1. coherently strained V film on bare TaC(100): rev-vdW-DF2 (remark: the same calculation in r2SCAN+rVV10 missed its lab check on wetting; the program warned about an electronic state) binding energy per atom of the first monolayer relative to free atoms (positive = bound) 4.67 eV
2. pseudomorphic Co film on Ag(111): r²SCAN+rVV10 (remark: this method missed its lab check on wetting) binding energy per atom of the first monolayer relative to free atoms (positive = bound) 3.68 eV, energy per atom to bury the first monolayer beneath the top substrate layer -0.35 eV
3. pseudomorphic Co on Mo(110): r²SCAN+rVV10 (remark: this method missed its lab check on wetting) binding energy per atom of the first monolayer relative to free atoms (positive = bound) 4.89 eV, energy per atom to bury the first monolayer beneath the top substrate layer 0.69 eV
4. coherently strained Nb film on bare TaC(100): rev-vdW-DF2 (remark: the same calculation in r2SCAN+rVV10 missed its lab check on wetting; the program warned about an electronic state) binding energy per atom of the first monolayer relative to free atoms (positive = bound) 6.85 eV
5. pseudomorphic V film on Fe(100): DFT (PBEsol) (remark: the same calculation in r2SCAN+rVV10 missed its lab check on wetting; the program warned about an electronic state) binding energy per atom of the first monolayer relative to free atoms (positive = bound) 6.12 eV
6. pseudomorphic Pt film on Au(110): DFT (PBEsol) (remark: the same calculation in r2SCAN+rVV10 missed its lab check on wetting; the program warned about an electronic state) binding energy per atom of the first monolayer relative to free atoms (positive = bound) 5.66 eV
7. pseudomorphic Pt film on Ag(111): DFT (PBEsol) (remark: the same calculation in r2SCAN+rVV10 missed its lab check on wetting; the program warned about an electronic state) binding energy per atom of the first monolayer relative to free atoms (positive = bound) 6.14 eV
8. pseudomorphic Nb on Ti(0001): rev-vdW-DF2 (remark: the same calculation in r2SCAN+rVV10 missed its lab check on wetting; the program warned about an electronic state; the slab's magnetism may be an artefact) binding energy per atom of the first monolayer relative to free atoms (positive = bound) 7.12 eV
9. pseudomorphic V film on Pd(110): DFT (PBEsol) (remark: the same calculation in r2SCAN+rVV10 missed its lab check on wetting; the program warned about an electronic state) binding energy per atom of the first monolayer relative to free atoms (positive = bound) 6.06 eV
10. pseudomorphic Pt on V(100): rev-vdW-DF2 (remark: the same calculation in r2SCAN+rVV10 missed its lab check on wetting; the program warned about an electronic state) binding energy per atom of the first monolayer relative to free atoms (positive = bound) 7.37 eV
11. pseudomorphic Pd film on Al(100): r²SCAN+rVV10 (remark: this method missed its lab check on wetting) binding energy per atom of the first monolayer relative to free atoms (positive = bound) 5.45 eV, energy per atom to bury the first monolayer beneath the top substrate layer -0.38 eV
12. pseudomorphic Co film on Au(110): r²SCAN+rVV10 (remark: this method missed its lab check on wetting; includes a change of the substrate itself; a form with a torn or sheared substrate is lower) binding energy per atom of the first monolayer relative to free atoms (positive = bound) 4.16 eV, energy per atom to bury the first monolayer beneath the top substrate layer -0.10 eV
13. coherent epitaxial Pd layer on the clean TiN(111) surface with Ti as the outermost substrate layer: RPBE (remark: the same calculation in r2SCAN+rVV10 missed its lab check on wetting; the slab's magnetism may be an artefact) binding energy per atom of the first monolayer relative to free atoms (positive = bound) 4.31 eV
14. coherently strained V film on bare TiC(100): DFT (PBEsol) (remark: the same calculation in r2SCAN+rVV10 missed its lab check on wetting; the program warned about an electronic state) binding energy per atom of the first monolayer relative to free atoms (positive = bound) 4.93 eV
15. pseudomorphic Co film on Pt(100): r²SCAN+rVV10 (remark: this method missed its lab check on wetting) binding energy per atom of the first monolayer relative to free atoms (positive = bound) 4.94 eV, energy per atom to bury the first monolayer beneath the top substrate layer -0.57 eV
16. pseudomorphic Ni on Ir(111): rev-vdW-DF2 (remark: the same calculation in r2SCAN+rVV10 missed its lab check on wetting; the program warned about an electronic state) binding energy per atom of the first monolayer relative to free atoms (positive = bound) 4.85 eV